a-Si3N4 surface bearing 4.3 NH2 groups and 4.3 NH groups per nm², hexanethiol adsorbed, 1.16 nm² cell / r²SCAN+rVV10 (remark: one patch of a glass that a learned potential made; the slab has a lower form) / nearest-neighbour distance from the molecule's H to surface N: 2.12 Å / nearest-neighbour distance from the molecule's S to surface H: 2.48 Å / net Bader charge of the adsorbed molecule: -0.03 e